First-principles data

According to HSE, the (100) surface of MgHgS2 (Pna21) (10.6 Å film) has a calculated E<sub>g</sub> of 2.65 eV.
At the HSE12s level, the (110) surface plane of AuCu<sub>2</sub>Zn intermetallic (#25) (6.5 Å slab) shows a calculated E<sub>g</sub> of 0.00 eV.
At the r²SCAN level, the (110) surface plane of ZrAu intermetallic (#123) (10.7 Å slab) shows a calculated E<sub>g</sub> of 0.00 eV.
According to HSE, a sheet of titanium zirconium molybdenum selenide Ti<sub>2</sub>ZrMoSe<sub>8</sub> (#12) (2 layers thick) has a calculated E<sub>g</sub> of 0.00 eV.